Simulation summary

At the HSE06 level, NpBr4 [I41/amd] shows a magnetic moment of 0.60 μB/atom.
At the MS0 level, cubic CrAu3 [Pm-3m] (two-up, one-down spin sequence) shows a magnetic moment of 0.37 μB/atom.
At the r2SCAN level, triclinic TlFeSi3O8 [P-1] shows a magnetic moment of 0.00 μB/atom.
As measured, CoFe (Pm-3m) has a saturation moment per atom of 2.4 μB (nearly complete atomic order). According to WC, B2 CoFe [Pm-3m] has a magnetic moment of 2.22 μB/atom.
At the PBEsol level, monoclinic Co2Ir2CuRu2 [Pm] (in the Co2Ni2CuRu2 lattice) shows a magnetic moment of 0.40 μB/atom.
According to r2SCAN, monoclinic Ti3Co3NiPtAl2 [Cm] (-2.4% uniaxial deformation along [010]) has a magnetic moment of 0.34 μB/atom.
At the HSE06 level, monoclinic Co3CuNi4 [Cm] ((001)-plane biaxial strain: +3%, cell clamped out of plane) (remark: doubtful: the cells may be in different spin or electronic states, so their differences needn't come from the stated change) shows a magnetic moment of 1.16 μB/atom.
According to PBEsol, tetragonal PtCuO4 [I41md] has a magnetic moment of 0.09 μB/atom.
According to LDA, hexagonal Ti2PtAl3 [P63/mmc] (remark: doubtful) has a magnetic moment of 0.00 μB/atom.
According to LDA, orthorhombic MnAg5 [Cmmm] has a magnetic moment of 0.69 μB/atom.
According to HSE06, trigonal RuI3 (ruthenium(III) iodide) [P-31m] has a magnetic moment of 0.25 μB/atom.
According to LDA, tetragonal Fe5BPb2 [I4/mcm] has a magnetic moment of 1.43 μB/atom.
According to r2SCAN, rhombohedral NiSnCl6 (nickel hexachlorostannate) [R-3] has a magnetic moment of 0.25 μB/atom.
At the r2SCAN level, cubic UAl3 (uranium trialuminide) [Pm-3m] (remark: not the ground state) shows a magnetic moment of 0.68 μB/atom.
According to r2SCAN, tetragonal MnAg3Se4 [I-42m] (in the ferromagnetic phase) has a magnetic moment of 0.26 μB/atom.
At the optPBE-vdW level, tetragonal Ni5Pt3 [I-4m2] shows a magnetic moment of 0.54 μB/atom.
According to PBEsol, CeBiTe [P4/nmm] has a magnetic moment of 0.24 μB/atom.
According to r2SCAN, tetragonal gadolinium niobate ((001)-plane biaxial strain: +2.4%, cell clamped out of plane) has a magnetic moment of 1.17 μB/atom.
According to PBEsol, monoclinic Cu8Ti3 [C2/m] has a magnetic moment of 0.06 μB/atom.
At the r2SCAN level, BaCaMnZn2As2O2 [I4mm] shows a magnetic moment of 0.54 μB/atom.
At the PBEsol level, tetragonal PtRhCo8 [P4/m] (ε_biax = +3% in the (001) plane) shows a magnetic moment of 1.46 μB/atom.
According to PBEsol, tetragonal CoPtCu2Al4 [P4mm] has a magnetic moment of 0.05 μB/atom.
At the PBEsol level, cubic NpCo2 [Fd-3m] (ε_biax = +2.25% in the (001) plane) shows a magnetic moment of 0.68 μB/atom.
In the lab, unstrained ErAl2 (Fd-3m) shows a saturation moment per atom of 2.35 μB. According to PBEsol, ErAl2 [Fd-3m] (+1.6% biaxial strain in the (001) plane) has a magnetic moment of 0.83 μB/atom.